We ran DFT-r2SCAN on La₂Ga₂Al₅ [P4/mmm, tetragonal] and found that its mean La Bader volume is 22.8 Å³, its mean Ga Bader volume is 25.8 Å³ and its mean Al Bader volume is 18.5 Å³.
We ran DFT-HSE06 on CaReO₄I [C2/m, monoclinic] and found that its computed E_g is 2.7 eV.
We ran DFT-r2SCAN on YAgSi₂ [Cmcm, orthorhombic] and found that its interband contribution to ε_2 at 3 eV is 16 and its interband contribution to ε_2 at 5 eV is 8.0.
When ZrCo4Ni [F-43m] is calculated with DFT-r2SCAN, the wavelength at the reflectance minimum is 530 nm and the reflectance at the dip minimum is 56 %.
We ran DFT-r2SCAN on La₂Ni₄CuGe₃ [P4̄m2, tetragonal] and found that its minimum nickel–germanium bond distance d_min is 2.40 Å, its minimum nickel–copper bond distance d_min is 2.41 Å and its minimum lanthanum–copper bond distance d_min is 3.16 Å.
We ran DFT-r2SCAN on MgHf2Pd9 [P4/mmm] and found that its bulk modulus K is 170 GPa.
We ran r2SCAN+U+rVV10 on KTlCoI₄ [P2₁/m, monoclinic] and found that its average volume per atom is 39 Å³/atom.
We ran DFT-r2SCAN on Ba₂Zn₄Al₃Sn [P4̄m2, tetragonal] and found that its wavelength at the reflectance minimum is 530 nm and its reflectance at the dip minimum is 52 %.
When La₃Rh₇P₄ [C2/m, monoclinic] is calculated with DFT-r2SCAN, the average interband ε₂ between 800 and 2500 nm is 31.
We ran DFT-r2SCAN on Hf₄MnZn₃ [P4/mmm, tetragonal] and found that its wavelength at the reflectance minimum is 480 nm and its reflectance at the dip minimum is 50 %.
We ran DFT-r2SCAN on NbMnGaC [P3̄m1, trigonal] and found that its density of states at the Fermi energy is 0.40 per eV per atom.
When YPt₆Al [P4/mmm, tetragonal] is calculated with DFT-r2SCAN, the mean Bader charge on yttrium atoms is 1.80 e, the mean Bader charge on platinum atoms is -0.65 e and the mean Bader charge on aluminum atoms is 2.13 e.
We ran r2SCAN+U on Ni₂(O₃)(SO₄) [Pmn2₁, orthorhombic] and found that its mean Bader charge on nickel atoms is 1.40 e, its mean Bader charge on sulfur atoms is 4.08 e and its mean Bader charge on oxygen atoms is -0.98 e.
When NiGa(BO₃)₂ [P1̄, triclinic] is calculated with r2SCAN+U, the mean Ni spin moment together with the spin it induces in its surroundings is 1 μB.
When GdCl₃ (gadolinium trichloride) [Cmcm, orthorhombic] is calculated with r2SCAN+rVV10, the gadolinium site moment is 6.96 μB.
When Yb₇Al₅Ge₈ [C2/m, monoclinic] is calculated with DFT-r2SCAN, the plasma frequency ω_p is 1.37 eV, the rms electron group velocity at E_F is 1.75 ×10⁵ m/s, the ρ_0λ product is 52.2 ×10⁻¹⁶ Ω m², the min. plasma freq. is 0.96 eV, the maximum plasma frequency is 1.89 eV and the best-axis ρλ is 28.9 ×10⁻¹⁶ Ω m².